Computed values

crystal  symmetry  system  method  remark  result
scandium iridium gallium germanide (Sc3IrGa3Ge2)  Pm, #6  -  DFT-r2SCAN  -  average volume per atom 17.3 Å3/atom
SrLu11Ir12  Cmmm  -  DFT-r2SCAN  -  formation energy per atom -0.91 eV/atom
Pb3S2F2  R-3m, #166  -  r²SCAN+rVV10  -  magnetic moment per atom 0.00 Bohr magnetons per atom
K(PF6)Kr  F-43m, #216  -  DFT-r2SCAN  -  formation energy per atom -2.64 eV/atom
BaIn2GeTe6  I422, #97  -  r²SCAN+rVV10  -  formation energy per atom -0.64 eV/atom
ordered Ga0.9375Al0.0625O2H  P2, #3  -  DFT-r2SCAN  -  formation energy per atom -1.75 eV/atom
SrP2N4  P21  -  DFT-HSE06  -  computed minimum direct energy gap 5.58 eV
niobium-doped WSe2 with a dopant concentration of 10^19.85 cm⁻³, annealed at 425 °C after growth at 900 °C, an anion share of 0.3 and a hydrogen partial pressure of 10^−3.5 bar  -  -  HSE06 defect energies with mass action  an upper limit  log10 of the compensating charge density in cm⁻³ 12
intermetallic Sc2Zr3IrPt2  Cmcm, #63  -  DFT-r2SCAN  -  density 10.04 g/cm3; cohesive energy 6.38 eV/atom; electronic DOS g(EF) 0.908 per eV per atom
La2Pr2O4Se3  Amm2  (100) surface  the study of adsorption in HSE06 (starting from r²SCAN's structures)  -  ΔE_H* (HSE06) 0.04 eV
In2AsP with a thickness of 0.85 µm and a doping concentration of 1 × 10¹⁵ cm⁻³  -  -  VASP (mBJ)  -  V_(BR) 33.2 V; log10 of the tunneling current at the breakdown voltage -5.86 A/cm²; electron ionization threshold Eth 3.02 eV; electron drift velocity at breakdown 0.459 10⁷ cm/s; electric field at αp = 10⁴ cm⁻¹ 0.359 MV/cm
LiSb2Te4  R3m  -  DFT-r2SCAN  -  computed E_gap 0.00 eV
GaSb:Be ([Be] = 10^20.1 cm⁻³, growth temperature 700 °C, anion share 0.56)  -  -  VASP (PBEsol with hybrid band edges)  -  common logarithm of the number of holes per cubic centimeter 20.10; acceptor ionisation energy 0.0101 eV; log10 dopant solubility [cm^-3] 19.93; supersaturation of the dopant 0.0883 eV
terbium nickel beryllium boride (TbNi2BeB5)  Imm2, #44  -  DFT-r2SCAN  -  formation energy per atom -0.33 eV/atom
Sn impurity in Cu at 425 °C and +0.7 GPa  -  -  PBEsol energies in the five-frequency model  positive pressure is hydrostatic tension  impurity diffusion activation energy 1.76 eV
Si: silicon with 3 H added, structure 74cd87  -  -  DFT-r2SCAN  -  energy relative to the starting structure -0.35 eV
lithium orthotantalate  P2/c, #13  -  r²SCAN+rVV10  -  magnetic moment per atom 0.00 Bohr magnetons per atom
germanium containing 10^20.1 gallium atoms per cm³ and grown at 700 °C  -  -  VASP (PBEsol with hybrid band edges)  -  common logarithm of the number of holes per cubic centimeter 20.10; log10 of the compensating charge density in cm⁻³ 12.85; log10 dopant solubility [cm^-3] 20.49; supersaturation of the dopant -0.244 eV
radium barium titanium oxide (Ra2BaTiO5)  I4/mcm, #140  -  DFT-r2SCAN  -  density 7.07 g/cm3; signed distance to the hull of all other phases (positive above) 25 meV per atom; cohesive energy 5.72 eV/atom
Th2Sb  I4/mmm  -  DFT-PBE  -  density 10.57 g/cm3; signed distance to the hull of all other phases (positive above) 0 meV per atom; cohesive energy 5.72 eV/atom; electronic DOS g(EF) 0.82 per eV per atom
Eu2OF2  P-3m1, #164  -  DFT-r2SCAN  -  formation energy per atom -3.59 eV/atom
stack of Au3Pd on platinum on gold (111) at T = 200 °C  -  -  Ours   (PBE)  -  d-band center -2.90 eV; minimum site-exchange energy with the second layer -0.05 eV; vibrational frequency of the C–O stretch of CO on the atop site 2064 cm^-1; desorption temperature 472 K
copper cadmium iodide (Cu2CdI4)  C2/m, #12  (201) face  optB86b-vdW  -  E_surf 0.24 J/m2
YZrV2Si2  P4mm  -  DFT-r2SCAN  -  computed E_gap 0.00 eV